crystal  symmetry  system  functional  remark  result
WPo3Se8  #166  -  rev-vdW-DF2  -  calculated band gap 0.00 eV
MgCd2Zn4Te7  R3m  at 1 GPa  r²SCAN  -  volume 30.5 Å³ per atom
manganese niobium selenide (MnNb2Se6)  #12  -  HISS  not the ground state  magnetic moment 0.30 μB per atom
Ga5P4As  #166  -  PBEsol  -  density of states within about 0.2 eV of the Fermi level 0.486 states/eV per atom
TiCr2Ag9  P4/mmm  -  LDA  doubtful: it includes the strain energy of another functional's geometry  formation energy 0.35 eV per atom
nickel gold silicide (Ni9AuSi2)  #123  -  r²SCAN  -  density of states within about 0.4 eV of the Fermi level 0.861 states/eV per atom; spin polarisation near the Fermi level -40.10 %; largest spin moment on one atom 0.416 μB
Ga6IrTeSe  #174  -  r²SCAN  -  energy relative to the P-62c order 5.259 meV/atom
tungsten ruthenium silicide (WRu5Si4)  #123  -  PBEsol  -  volume 12.7 Å³ per atom
CrMnPt6 intermetallic  #123  under biaxial strain of +2% in the (110) plane, other dimensions fixed  PBEsol  -  density of states within about 0.2 eV of the Fermi level 1.200 states/eV per atom; spin polarisation near the Fermi level 48.66 %; largest spin moment on one atom 3.784 μB; mean in-plane stress, positive in tension 10.51 GPa
GeIF3  Cmc21  at 3 GPa  HSE06+D3  -  volume 19.4 Å³ per atom
MgCu2GeSe4  #82  -  PET-OMAD-S (machine-learned potential)  -  shear modulus (Hill average) 22.83 GPa; Young's modulus (Hill average) 60.98 GPa; elastic constant C11 79.36 GPa; elastic constant C12 51.43 GPa; elastic constant C13 52.76 GPa; elastic constant C33 82.90 GPa
tantalum niobium oxide (Ta3NbO10)  #1  +1.5% [100] uniaxial strain  DD-RSH-CAM  -  calculated smallest direct gap 5.349 eV